Calculated properties

r2SCAN+rVV10 run on gaseous InF2(CH3) finished: E_dim per dimer (negative = bound) = -2.22 eV
ωB97M-V//r2SCAN+rVV10 run on gaseous GaF(NMe2)2 (remark: only r2SCAN+rVV10 has a lab check's verdict) finished: E_dim per dimer (negative = bound) = -2.24 eV